Calculations on the gas-phase oxidative addition RhCp + Cl2 → RhCpCl2 with PW6B95-D3(BJ)//ωB97X-D3(BJ) (remark: the same calculation in ωB97M-V missed its lab check on transition metals' reaction enthalpies) yield an enthalpy of reaction at 298 K of -424.2 kJ mol⁻¹.
With HSE06 hybrid DFT, we obtain for P on Si's site with added H near the interface of pseudomorphic Si0.5Ge0.5 on Si(001) (in the silicon, 3.4 Å away from interface 1) (remark: one site in one model) a net magnetic moment (spin only) in charge state +1 of 1 μ_B and a largest atomic Hirshfeld spin population, on P, charge state +1 of 0.30 μ_B.
With r2SCAN ΔSCF on r2SCAN+rVV10 geometries, we obtain for a Cl atom (in AlCl2; bonded to Al, and to Hf of the surface; accepting an H bond from O) of reacted AlCl3 (split into AlCl2 (on Hf and O) and Cl (on Hf)) on monoclinic HfO2(001) hydroxylated to 7.6 bridged OH groups/nm² (surface coverage 0.95 nm⁻²) (remark: its lab check passed, but had no case like this; other products may be lower) a Cl 2p3/2 binding energy (referenced to the vacuum level of the adsorbate-free surface, calibrated to one measured line) of 203.90 eV.
With RPBE ΔSCF on r2SCAN+rVV10 geometries, we obtain for a Cl atom (bonded to W) of intact adsorbed WCl5 on bare C54-phase TiSi2(001) (surface coverage 0.64 nm⁻²) (remark: not checked against measurements; the thin slab distorts; the surface is metastable, as it has a lower form; at best metastable, as a reacted form is lower; a charge-transfer final state, so the main line may lie higher) a Cl 2p3/2 binding energy shift relative to Cl bonded to H in gas-phase HCl (work function of the adsorbate-free surface added) of -6.25 eV.